r2SCAN predicts that OsPt2 in Immm, #71 has a mean atomic volume of 14.8 A^3/atom.

r2SCAN gives the (001) surface of Fe3Al4 in C2/m a surface energy γ of 1.97 J/m^2.

r2SCAN gives Ti3CO3 in P2_1/m, #11 a shear modulus μ of 113 GPa and an elastic modulus of 277 GPa.

r2SCAN+rVV10 gives Al3AsS3 in Cmc2_1, #36 a shear modulus μ of 31 GPa and an elastic modulus of 77 GPa.

r2SCAN+U gives BaMn3Ti18O38 in R-3 a surface oxygen vacancy formation energy of 4.77 eV.

r2SCANh predicts that RbHfAsS in R3m, #160 has a theoretical band gap of 1.14 eV.

r2SCAN gives AlGe in P-1, #2 a mean atomic volume of 21.2 A^3/atom.

r2SCAN+rVV10 gives CaMgSi2N4 in Pc, #7 a mass per unit volume of 3.19 g/cm³, a decomposition energy ΔEd (compound minus competing phases) of 43 meV/atom and a crystal binding energy relative to isolated atoms of 5.53 eV/atom.

r2SCANh predicts that Ba3PdHf2O9 in P-3m1, #164 has a theoretical band gap of 3.15 eV.

r2SCAN predicts that TlBa2SbO6 in Fm-3m, #225 has a mean atomic volume of 14.9 A^3/atom.

r2SCAN gives the (0001) facet of LiGaSn in P6_3mc, #186 a surface energy γ of 0.63 J/m^2.

HSE06 gives K4SnSe4 in P-43n, #218 a theoretical Eg^dir of 3.13 eV and a theoretical Eg (with SOC) of 3.02 eV.